Simulation summary

SrCa2Sb2 (space group P-3m1, trigonal) by r2SCAN meta-GGA → crystal density 3.742 g/cm3, mean NN distance 3.188 Å, a-axis lattice constant 5.132 Å, lattice parameter c 8.003 Å, Sb-site bond length averaged over the 7 nearest neighbours 3.306 Å